| Crystal | Case | Theory | Remark | Length of the jump through the saddle point [Å] | max net atomic shift over the hop (glass atoms only) [Å] | Barrier height of that single hop above the higher of its two minima, at coarser numerical settings [eV] | Em of that single hop from its lower-energy site (coarser settings) [eV] |
|---|---|---|---|---|---|---|---|
| As2Se3 with an amorphous structure | one N2 molecule, one amorphous cell, at the diffusion path's bottleneck, nearest atom 2.17 Å from its center in the gas-free matrix, minimum penetrant–matrix distance N–As 2.96 Å | r²SCAN+rVV10 | a learned potential made the glass; one of the path's saddles is unconfirmed, so the barrier may be too low; a lower path may be missing; the top is approximate, as no saddle converged | 1.7 | 1.8 | 0.12 | 0.13 |